Computed values

[r2SCAN+rVV10] Zr3TeSe2 (space group R32): formation energy referenced to the P-6m2 phases of ZrTe and ZrSe = 48.89 meV atom⁻¹